Calculated properties

compound	space group	functional	result
cubic Ge(SeO$_3$)$_2$	Pa-3, #205	r2SCAN	n(Ge 4s) per atom summed over filled states 0.6; centroid of the occupied Ge 4s PDOS (E$_{VBM}$ = 0) -8.59 eV; n(Ge 4p) per atom summed over filled states 1.0; centroid of the occupied Ge 4p PDOS (E$_{VBM}$ = 0) -5.52 eV; n(Se 4p) per atom summed over filled states 2.1; centroid of the occupied Se 4p PDOS (E$_{VBM}$ = 0) -4.59 eV
triclinic C$_{13}$H$_{11}$ClN$_2$OPt	P-1, #2	r2SCAN+rVV10	n(C 2p) per atom summed over filled states 2.7; centroid of the occupied C 2p PDOS (E$_{VBM}$ = 0) -5.52 eV; n(O 2p) per atom summed over filled states 4.7; centroid of the occupied O 2p PDOS (E$_{VBM}$ = 0) -4.42 eV; n(Cl 3p) per atom summed over filled states 5.5; centroid of the occupied Cl 3p PDOS (E$_{VBM}$ = 0) -2.68 eV
Cu2Ag2Zn3	C2/m	r2SCAN	reflectivity (450 nm) 55 %; reflectivity (550 nm) 68 %; reflectivity (633 nm) 84 %; reflectivity (650 nm) 86 %
monoclinic Rb$_2$NpO$_2$F$_4$	C2/m, #12	r2SCAN+U	V$_{zz}$ at the Rb nucleus -2.28 ×10²¹ V/m²; Rb-site field-gradient asymmetry parameter 0.53; absolute value of eQV_zz/h at the rubidium nucleus 7.36 MHz; position of the highest-frequency peak in the rubidium NQR spectrum 3.85 MHz; V$_{zz}$ at the O nucleus 3.10 ×10²¹ V/m²; O-site field-gradient asymmetry parameter 0.04
tetragonal VRh$_2$Cu	P4/mmm, #123	r2SCAN	magnetic moment 0.00 Bohr magnetons per atom
monoclinic C$_8$H$_{16}$O$_5$Sn	C2/c, #15	r2SCAN+rVV10	ratio of bulk modulus to shear modulus 2.53; v$_l$ 4.08 km/s; speed of sound (transverse waves) 2.07 km/s; average sound velocity 2.32 km/s; Θ$_D$ 334 K; minimal lattice thermal conductivity (k$_{min}$) 1.1 W/(m·K)
SrMgPd2Ga4	R-3m	r2SCAN	ε″ (interband, 0.5 eV) 37; ε″ (interband, 0.75 eV) 29; ε″ (interband, 1 eV) 32; ε″ (interband, 1.25 eV) 16; ε″ (interband, 1.5 eV) 12; ε″ (interband, 2 eV) 12
orthorhombic SrSbAs	Cmm2, #35	r2SCAN+rVV10	n(Sb 5s) per atom summed over filled states 1.8; occupied Sb 5s band centre relative to E$_F$ -8.92 eV; n(Sb 5p) per atom summed over filled states 3.7; occupied Sb 5p band centre relative to E$_F$ -2.34 eV; n(As 4s) per atom summed over filled states 1.8; occupied As 4s band centre relative to E$_F$ -10.77 eV